At the MACE-MPA-0+D3(BJ) (machine-learned potential) level, SnPtS2Se2 (P2/m) (remark: without LO-TO splitting) shows a highest phonon wavenumber at q = 0 (without LO–TO splitting) of 300 cm⁻¹.
At the PBE level, the (11-20) PtCuAl3 surface (P3m1) (4.2 Å film) shows a density of states N(E) averaged over approximately E_F ± 0.2 eV of 0.401 states/eV per atom.